Calculated properties

Task: estimate the ωB97M-V/SMD//B3LYP-D4 result for the intermediate in the aqueous oxidation of the Si-H bond of Si(OH)-H on an edge of a ten-atom cage cut from silicon and capped with H, as on a (100) face (a cluster model of silicon) by HO2⁻ (3 further explicit waters, etchant at 1 mol/L, multistep oxidation; at this point: adduct).
Answer: Wiberg bond index of the Si–H bond to the leaving group 0.75, partial charge on the central Si from IAO population analysis 0.86 e and partial charge on the leaving hydrogen from intrinsic atomic orbital analysis -0.28 e

Task: estimate the r2SCAN with HSE06 band edges result for Ge at the B position (Ge_B) in cubic BN (remark: a further charge may be stable; this method missed its lab check).
Answer: highest stable charge q 1 e and lowest stable net charge 0.00 e